First-principles data

one In atom on defective free-standing monolayer 1H-MoS$_{2}$ (a single V_S in the upper face) under 6% biaxial tension, at its adsorption site for approach from above, sheet supercell of 80 atoms
functional: r2SCAN+rVV10
absolute HOMO level on the vacuum scale, atom side: -5.60 eV
bottom empty electronic level, measured from the vacuum level on the side where the atom sits: -5.08 eV